DFT results

| Crystal | Space group | System | lab value | Theory | Remark | Result |
|---|---|---|---|---|---|---|
| K₂InH₂(BH₄) | P2₁/c | - | - | r2SCANh | - | formation energy -0.34 eV per atom |
| Lu₂B₄O₉ | P1̄ | - | - | hybrid DFT (HSE06) | - | net spin moment 0.00 μB per atom |
| IrZn₂In | Fm3̄m | - | - | DFT (r2SCAN) | - | cell volume per atom 15.4 Å3/atom |
| CNSeI | Pnma | - | - | DFT (r2SCAN) | - | formation energy 0.47 eV per atom |
| kagome potassium vanadium antimonide | - | - | - | DFT (r2SCAN) | - | mass per unit volume 5.54 g/cm3; formation energy ΔEcp relative to the most competing phases -9 meV atom⁻¹; cohesive energy (E_coh) 3.38 eV per atom; N(EF) 0.33 per eV per atom |
| KNb₄O₅F | P4/mmm | - | - | DFT (r2SCAN) | - | net spin moment 0.00 μB per atom |
| Ba2ScPuO6 | Fm-3m | - | - | DFT (r2SCAN) | the magnetic order is undecided | net spin moment 0.30 μB per atom |
| RaNd₂FeO₅ | I4/mcm | - | - | DFT (r2SCAN) | - | mass per unit volume 7.92 g/cm3; formation energy ΔEcp relative to the most competing phases 57 meV atom⁻¹ |
| MoTe | P63/m | - | - | r2SCAN+rVV10 | - | net spin moment 0.00 μB per atom |
| polar lithium osmate | - | - | - | r2SCAN+rVV10 | - | site magnetic moment (max.) 1.02 Bohr magnetons; magnetization 0.00 T |
| MgVO₂(OH)₂ | P2₁/c | - | - | r2SCAN+D3 | - | mass per unit volume 3.67 g/cm3; formation energy ΔEcp relative to the most competing phases 19 meV atom⁻¹ |
| BeHCl | P21/c | - | - | r2SCAN+rVV10 | - | formation energy -0.90 eV per atom |
| SrNiSi₃ | I4mm | - | - | DFT (PBE) | - | formation energy -0.45 eV per atom |
| AgHCl₃ | Pnma | - | - | DFT (PBEsol) | - | cell volume per atom 21.1 Å3/atom |
| AgPdMoCl₆ | P2₁2₁2 | - | - | r2SCAN+U+rVV10 | - | cell volume per atom 22.6 Å3/atom |
| KPt₄Si₄ | I4/m | - | - | DFT (r2SCAN) | - | formation energy -0.75 eV per atom |
| CaY₂As₂ | P4/mbm | - | - | DFT (PBE) | - | formation energy -1.17 eV per atom |
| rhodium silicide | P2₁/c | - | RhSi (cubic, P213): density = 8.513 g/cm³ | DFT (r2SCAN) | - | mass per unit volume 8.24 g/cm3; formation energy ΔEcp relative to the most competing phases 24 meV atom⁻¹; cohesive energy (E_coh) 5.88 eV per atom; N(EF) 0.07 per eV per atom |
| MgHfF6 | P42/m | - | - | hybrid DFT (HSE06) | - | computed E_gap 9.42 eV |
| LiBC | P-6m2 | - | - | DFT (PBE) | - | bulk modulus K 152 GPa |
| Ra₂AcNbO₆ | P2₁ | - | - | hybrid DFT (HSE06) | - | cell volume per atom 17.5 Å3/atom |
| AsSeI | P3m1 | compare: elements | - | BEEF-vdW | - | BEEF-vdW formation energy -0.119 eV per atom; BEEF-vdW ensemble standard deviation of the formation energy 0.040 eV per atom |
| MnV₂O₅ | C2/c | - | - | r2SCAN+U | - | site magnetic moment (max.) 4.17 Bohr magnetons; magnetization 0.35 T; energy of the lowest non-ferromagnetic order relative to the ferromagnetic state -29.1 meV per magnetic atom |
| Be₂H₂(NH₂)Br | C2 | - | - | r2SCAN+rVV10 | - | net spin moment 0.00 μB per atom |